formula	space group	functional	effective mass of electrons [m0]
SrCu₂S₂	I4/mmm, no. 139	DFT (PBEsol)	0.26